We ran DFT (r2SCAN) on VCrIr2 (space group P4/mmm) and found that its field gradient Vzz (Ir) is 11.3 ×10²¹ V/m², its field gradient's asymmetry (Ir) is 0.12, its quadrupole coupling size (Ir) is 223 MHz and its highest NQR line (Ir) is 112 MHz.

We ran HSE06+SOC on electrons in Ag3VSe3S (space group R3m) (remark: The electrons are so heavy that they may hop rather than move in bands, which the calculation assumes) and found that its Seebeck coefficient at 900 K (doping 1e+18 per cm³) is -837 μV/K, its Seebeck coefficient at 900 K (doping 1e+19 per cm³) is -672 μV/K, its Seebeck coefficient at 900 K (doping 1e+20 per cm³) is -474 μV/K and its Seebeck coefficient at 900 K (doping 1e+21 per cm³) is -275 μV/K.

When Fe15GaGe4 (space group P4/mmm) is calculated with r²SCAN+SOC, the magnetic anisotropy constant is 0.11 MJ/m³, the magnetic anisotropy energy is 0.012 meV per magnetic atom, the magnetic anisotropy field is 0.16 T, the magnetic hardness parameter is 0.21 and the bound on the energy product is 209 kJ/m³.

We ran r²SCAN with HSE06 band edges on the point defect H_i in Ba2ZrTiO6 (space group Fm-3m) (at the chemical potential limit most favorable to the defect) (remark: further charges may be stable) and found that its formation energy with Fermi level in mid gap is 0.47 eV.

We ran r²SCAN+rVV10 on Hg3NbF6 (space group P-31m) and found that its daylight through a 10 nm film is 72 %.

When vanadium diantimonide (space group C2/m) is calculated with DFT (r2SCAN) (remark: The state that began with all its spins parallel has lost its moments, and lies 5.8 meV per spin above this order in r2SCAN, which is far less than parallel spins do in the model. So its spins don't follow the model, and none of these values can be relied on), the mean spins by Hirshfeld partitioning (V) is 0.71 μB.

When TlBiVI6 (space group P312) is calculated with r²SCAN+SOC, the magnetic anisotropy constant is 0.21 MJ/m³ and the magnetic anisotropy energy is 0.49 meV per magnetic atom.

We ran DFT (r2SCAN) on CaNbVIr2 (space group I-4m2) and found that its Curie Weiss temperature is 26 K.